Calculated properties

compound & space group & method & remark & result & lab value \\
\hline
tetragonal MgCd$_{2}$As$_{2}$ & P4$_{2}$/nmc & HSE06 & - & calculated direct gap E$_{g}$^dir 0.61 eV & - \\
tetragonal BaLa$_{2}$ZnO$_{5}$ & I4/mcm & HSE06 & - & calculated direct gap E$_{g}$^dir 4.93 eV & - \\
orthorhombic GeClF & Pnma & HSE06 & - & calculated direct gap E$_{g}$^dir 4.61 eV & - \\
monoclinic gallium telluride & - & HSE06 & - & calculated direct gap E$_{g}$^dir 1.70 eV & band gap 1.8 eV (layered, 0 K) \\
Ta2VO6 & P42/mnm & HSE06 & - & calculated direct gap E$_{g}$^dir 1.49 eV; calculated fundamental gap including spin–orbit effects 1.48 eV & - \\
hexagonal Al$_{5}$SiO$_{2}$N$_{5}$ & P6$_{3}$mc & HSE06 & - & calculated direct gap E$_{g}$^dir 3.60 eV & - \\
ScGaNb2O8 & Cm & HSE06 & - & calculated direct gap E$_{g}$^dir 5.44 eV & - \\
monoclinic Na$_{3}$TaO$_{4}$ (sodium orthotantalate) & C2/c & HSE06 & - & calculated direct gap E$_{g}$^dir 6.43 eV & - \\
GeSi5 & Pbam & HSE06 & - & calculated direct gap E$_{g}$^dir 1.30 eV & - \\
orthorhombic CsCdGaF$_{6}$ & Pnma & HSE06 & - & calculated direct gap E$_{g}$^dir 6.26 eV; theoretical density 4.73 g/cc; decomposition energy (negative if stable) -30 meV per atom & - \\
trigonal TlCu$_{3}$S$_{2}$ & P-3m1 & HSE06 & - & calculated direct gap E$_{g}$^dir 1.79 eV & - \\
CsSrAsSe4 & P212121 & HSE06 & - & calculated direct gap E$_{g}$^dir 1.84 eV & - \\
tetragonal NaLiBeF$_{4}$ & I-4 & HSE06 & - & calculated direct gap E$_{g}$^dir 9.95 eV & - \\
Pb4Sn2Ta2O13 & C2221 & HSE06 & - & calculated direct gap E$_{g}$^dir 2.70 eV & - \\
orthorhombic ZnPt$_{3}$O$_{7}$ & Pnma & r2SCAN & - & calculated direct gap E$_{g}$^dir 1.86 eV & - \\
orthorhombic Gd$_{3}$NbO$_{7}$ & Ama2 & HSE06 & - & calculated direct gap E$_{g}$^dir 4.61 eV & - \\
monoclinic RuP$_{4}$ (ruthenium tetraphosphide) & C2/c & HSE06 & - & calculated direct gap E$_{g}$^dir 1.60 eV & RuP4 (r, CdP4 type, P21/c): band gap 0.38 eV (powder, 300 to 500 K, thermal gap, twice the resistivity activation energy, resistivity vs temperature) \\
rhombohedral FeAl(BO$_{3}$)$_{2}$ & R32 & r2SCAN+U & - & calculated direct gap E$_{g}$^dir 2.76 eV & - \\
monoclinic Li$_{3}$LaI$_{6}$ & C2/m & HSE06 & - & calculated direct gap E$_{g}$^dir 4.09 eV & - \\
RaBaCe2As4 & Imma & HSE06 & - & calculated direct gap E$_{g}$^dir 0.94 eV & - \\
trigonal Dy$_{2}$O$_{2}$S (dysprosium oxysulfide) & P-3m1 & HSE06 & 4f levels left out & calculated direct gap E$_{g}$^dir 4.35 eV & - \\
monoclinic Sr$_{3}$WO$_{6}$ (tristrontium tungstate) & P2$_{1}$/c & HSE06 & - & calculated direct gap E$_{g}$^dir 4.74 eV; calculated fundamental gap including spin–orbit effects 4.50 eV & - \\
Ga3OCl5 & P-1 & HSE06 & - & calculated direct gap E$_{g}$^dir 4.86 eV & - \\
orthorhombic SnONH & Pnma & HSE06+D3 & - & calculated direct gap E$_{g}$^dir 3.62 eV; theoretical density 6.19 g/cc; decomposition energy (negative if stable) -2 meV per atom & - \\